Calculated properties

Zr2Si (space group I4/mcm, No. 140) / HSE06 (remark: doubtful: it includes the strain energy of another functional's geometry) / ΔEf -0.87 eV per atom [lab value: formation enthalpy = -210 kJ/mol (298 K)]
Re5Ta4Ti (space group P4/mmm, No. 123) / HSE06 / ΔEf -0.59 eV per atom
In4Pd2CaSrSi2 (space group C2, No. 5) / r²SCAN+SOC (remark: doubtful: it includes the strain energy of another functional's geometry) / ΔEf -0.50 eV per atom
AgFe8 (space group I4/mmm, No. 139) / SevenNet-l3i5 (machine-learned potential) / ΔEf 0.11 eV per atom
Cd2GaFe3 (space group P4/mmm, No. 123) / SevenNet-l3i5 (machine-learned potential) / ΔEf 0.18 eV per atom
Ni5PdCo3Fe3 (space group Pmm2, No. 25) / SOGGA (remark: doubtful: it includes the strain energy of another functional's geometry) / ΔEf -0.03 eV per atom
HfRu2Ge2 (space group I4/mmm, No. 139) / HSE06 (remark: doubtful: it includes the strain energy of another functional's geometry) / ΔEf -0.54 eV per atom
Ni5FeCo4 (space group P4/mmm) / r2SCAN / ΔEf 0.07 eV per atom
Sc8TeO3 (space group I4mm) / r2SCAN / ΔEf -1.69 eV per atom
PtAgMo (space group Cmmm, No. 65) / BEEF-vdW / ΔEf 0.13 eV per atom
Al5Cu2Ni2Co (space group P4mm, No. 99) / MS1 / ΔEf -0.53 eV per atom
CdAu3Mn (space group P2_1/m, No. 11) / r²SCAN+rVV10 (remark: doubtful: it includes the strain energy of another functional's geometry) / ΔEf -0.24 eV per atom
Al2In2NAs3 (space group P3m1, No. 156) / vdW-DF-C09 / ΔEf -0.24 eV per atom
PbCd2O4 (space group Pbam, No. 55) / PBEsol / ΔEf -1.06 eV per atom
Zn2HgMgS3Se (space group Cm, No. 8) / PET-OMat-S (machine-learned potential) / ΔEf -0.76 eV per atom
AgSrTeI (space group P4/nmm, No. 129) / r2SCAN / ΔEf -1.18 eV per atom